DFT results

- As2P2Te [P2_12_12_1, No. 19]: DD-RSH-CAM with spin-orbit coupling computed excess of the least direct gap over the band gap by DD-RSH-CAM 0.28 eV
- Sr2PI [R-3m, No. 166]: DD-RSH-CAM with spin-orbit coupling computed excess of the least direct gap over the band gap by DD-RSH-CAM 0.14 eV
- K2Mg3SiP4 [C222, No. 21]: DD-RSH-CAM computed excess of the least direct gap over the band gap by DD-RSH-CAM 0.51 eV
- Zn2SiS4 [I-42m]: DD-RSH-CAM with spin-orbit coupling computed excess of the least direct gap over the band gap by DD-RSH-CAM 0.26 eV
- Tl2SeCl4 [P4/mmm, No. 123]: DD-RSH-CAM with spin-orbit coupling computed excess of the least direct gap over the band gap by DD-RSH-CAM 0.09 eV
- cesium nonachlorodibismuthate [P-3m1, No. 164]: DD-RSH-CAM with spin-orbit coupling computed excess of the least direct gap over the band gap by DD-RSH-CAM 0.14 eV
- KBe2H5 [C2, No. 5]: DD-RSH-CAM computed excess of the least direct gap over the band gap by DD-RSH-CAM 0.85 eV
- NaInSe2 [R-3m, No. 166]: DD-RSH-CAM with spin-orbit coupling computed excess of the least direct gap over the band gap by DD-RSH-CAM 0.28 eV